1. Co3Ir2 (#139), (110) facet, 7.5 Å film: DFT-PBEsol work function 5.2 eV
2. AlZn3Zr4 (#123), (110) facet, 4.3 Å film: DFT-PBEsol work function 3.7 eV
3. ZnPd2Fe (#123), (110) facet, 5.9 Å film: DFT-PBEsol work function 4.7 eV
4. Al5Co4V (#123), (110) facet, 7.9 Å film: DFT-HSE06 work function 4.5 eV
5. Ti4W (P21/m), (010) surface, 6.9 Å film: DFT-r2SCAN work function 4.5 eV
6. CuRuCaSi2, (100) surface slab, about 8 Å thick: DFT-HSE06 work function 3.9 eV
7. SiC (Amm2), (010) surface, 9.4 Å film: DFT-r2SCAN work function 4.5 eV [expt.: SiC (phase not stated): work function 3.5 eV (effective Richardson value, thermionic emission)]
8. AgAl (C2/m), (100) surface, 8.2 Å film: DFT-PBEsol work function 4.5 eV
9. AuMoV2 (#123), (110) facet, 8.8 Å film: DFT-PBEsol work function 4.8 eV
10. Ir2Ta, (010) surface slab, about 12 Å thick, with Au for the outermost Ir: DFT-PBEsol work function 4.8 eV
11. Sc4SiPS2 (I-4m2), (100) surface, 13.1 Å film: r2SCAN+rVV10 work function 3.6 eV
12. BaMgPt2Al (I-4m2), (100) surface, 6.4 Å film: r2SCAN+SOC work function 3.5 eV
13. ScNbB3 (Cmcm), (001) surface, 6.2 Å film: DFT-r2SCAN work function 3.7 eV
14. Sn2NbS6 (#12), two-dimensional crystal, 2 layers: DFT (LDA) work function 6.0 eV
15. Mn4NbP2 (#136), (001) facet, 3.6 Å film: r2SCAN+rVV10 work function 4.5 eV
16. TiCeGe (#129), (100) facet, 4.0 Å film: DFT-HSE06 work function 2.9 eV